Compound; Symmetry; Case; Method; Remark; Energy of formation [eV]
montebrasite (LiHAlPO5); -; neutral aluminum monovacancy (site 1 of 2), 36-atom supercell, referenced to the pure elements; r2SCAN meta-GGA; -; 13.81
SrZnGa2Sn; Imm2; neutral Ga vacancy (5-fold site), 25-atom cell, from the pure elements; DFT (PBEsol); -; 1.03
Al7P2As5; Imm2; neutral phosphorus monovacancy, 28-atom supercell, referenced to the pure elements; DFT (PBEsol); -; 3.90
Y4Ga3Al; Pmm2; neutral Y-on-Ga antisite (site 3 of 3), 32-atom cell, from the pure elements; DFT-LDA; doubtful: it includes the strain energy of another functional's geometry; 2.14
Ti2Pt2NiCuZn2; P-4m2; neutral nickel monovacancy, 32-atom supercell, referenced to the pure elements; AM05; doubtful: it includes the strain energy of another functional's geometry; 0.79
CsGeBrI2; P1; neutral cesium monovacancy, 30-atom supercell, referenced to the pure elements; N12; doubtful: it includes the strain energy of another functional's geometry; 3.04
MgTiPdIn; P4mm; neutral indium monovacancy, 32-atom supercell, referenced to the pure elements; DFT (PBEsol); -; 1.64
Cs2SnHgBr6; R-3; neutral antisite mercury on the cesium sublattice, 30-atom supercell, referenced to the pure elements; HSE06 hybrid DFT; doubtful: it includes the strain energy of another functional's geometry; 4.12
Au5Cu3; Cmmm; neutral gold monovacancy (site 2 of 3), supercell of 32 atoms, under gold-rich conditions; rev-vdW-DF2; doubtful: it includes the strain energy of another functional's geometry; 0.96
In4Al3P7; R3m; neutral phosphorus monovacancy (site 5 of 7), 42-atom supercell, referenced to the pure elements; r2SCAN meta-GGA; -; 2.64
VMnGa; I4mm; neutral gallium monovacancy, 27-atom supercell, referenced to the pure elements; r2SCAN meta-GGA; -; 2.30
V5W11; P4/mmm; neutral tungsten monovacancy (site 3 of 4), supercell of 32 atoms, under tungsten-rich conditions; PET-MAD-S 1.6 (machine-learned potential); -; 4.08
PtAgF6; R-3; neutral platinum monovacancy, 32-atom supercell, referenced to the pure elements; DFT-LDA; -; 6.59
Fe3Pt; Pm-3n; neutral Fe-on-Pt antisite, 32-atom cell, Fe-rich; r2SCAN+rVV10; -; 0.09
InSbCl6; P312; neutral antimony self-interstitial, 24-atom supercell, referenced to the pure elements; MACE-MPA-0+D3(BJ) (machine-learned potential); -; 1.22
MgH6Cu3O6Cl2; P-3m1; neutral Cu vacancy, 36-atom cell, from the pure elements; r2SCAN meta-GGA; -; 3.15
Ti2VGe6; C222; neutral titanium monovacancy, 36-atom supercell, referenced to the pure elements; DFT-LDA; doubtful: it includes the strain energy of another functional's geometry; 3.36
Re3P4; P-1; neutral phosphorus monovacancy (next to 1 P and 4 Re), supercell of 35 atoms, under rhenium-rich conditions; r2SCAN meta-GGA; -; 2.67
Sr4Zn3Si; Pmm2; neutral zinc monovacancy (site 3 of 3), 32-atom supercell, referenced to the pure elements; BEEF-vdW; doubtful: it includes the strain energy of another functional's geometry; 0.67
Pd3AgCu2; P4/mmm; neutral Ag-on-Cu antisite, 24-atom cell, from the pure elements; MS-B86bl; doubtful: it includes the strain energy of another functional's geometry; 0.55
Sb3AsTe3; C2/m; neutral antisite tellurium on the antimony sublattice (site 3 of 3), 42-atom supercell, referenced to the pure elements; DFT-LDA; doubtful: it includes the strain energy of another functional's geometry; 0.91
V5Al2C3; R-3m; neutral aluminum monovacancy, 40-atom supercell, referenced to the pure elements; HSE06 hybrid DFT; doubtful: it includes the strain energy of another functional's geometry; 3.20
Si7Ge2Sn5; Cm; neutral Ge vacancy (next to 1 Si and 3 Sn), 42-atom cell, from the pure elements; PET-OMat-S (machine-learned potential); -; 1.32
MgScHfFe; P4mm; neutral magnesium monovacancy, 32-atom supercell, referenced to the pure elements; PET-OMat-S (machine-learned potential); -; 1.40